Calculated properties

crystal; space group; system; functional; remark; result
AuSe (gold monoselenide); P6_3/mmc; -; PBE+D4; -; "N(E) within ~0.2 eV of EF 0.640 states/eV per atom; relative energy E_rel vs. the C2/m (form 1) polymorph 173.4 meV atom⁻¹"
Hg5STe4; I4/mmm; on the lattice of Pb5STe4; revTPSS; -; N(E) within ~0.2 eV of EF 0.688 states/eV per atom
ZnAg2Sn; Fm-3m; -; DFT-PBE; -; "N(E) within ~0.2 eV of EF 0.325 states/eV per atom; mean Fermi velocity ⟨vF⟩ 11.35 10⁵ m/s"
NaTiNBr; R3m; +3% biaxial strain in the (0001) plane, other dimensions held; optB86b-vdW; doubtful; "N(E) within ~0.2 eV of EF 0.337 states/eV per atom; electron spin polarization in an energy window around EF 92.91 %"
CeAuSn; P6_3mc; -; DFT-PBEsol; doubtful; N(E) within ~0.2 eV of EF 2.053 states/eV per atom
TaN; P-62m; +0.8% uniaxial strain along [0001]; DFT-PBE; -; N(E) within ~0.2 eV of EF 0.095 states/eV per atom
PtPdSi2; Pmn21; +2% uniaxial strain along [010], other dimensions held; DFT-PBE; -; "N(E) within ~0.2 eV of EF 0.247 states/eV per atom; strain-induced change in total energy 4.828 meV atom⁻¹; axial stress under uniaxial loading (tensile positive) 4.771 GPa"
KYAg8; C2/m; -; DFT-PBE; -; N(E) within ~0.2 eV of EF 0.339 states/eV per atom